According to LAK on r2SCAN geometries, an In atom (bonded to 5 O; 2.95 Å from the defect) at interstitial H (charge +1; as a hydroxyl; nearest metals Ga at 2.2 Å, Ga at 2.5 Å, In at 2.7 Å, In at 2.8 Å and Ga at 2.8 Å) in amorphous ternary oxide containing indium and gallium in a mole ratio of 2 to 1 (remark: such values missed their lab check, which had only other elements; a learned potential made the glass) has a quadrupole coupling constant C_Q of ¹¹⁵In of -130 MHz.